Computed values

HSE predicts that the Ta5Mo3 (110) surface (P4/mmm) (9.1 Å thick film) (remark: doubtful: it includes the strain energy of another functional's geometry) has a surface energy of 2.77 J/m².

r²SCAN gives the V3Cr3Ge2 (10-10) surface (R32) (5.6 Å thick film) (remark: doubtful) a work function of 4.04 eV.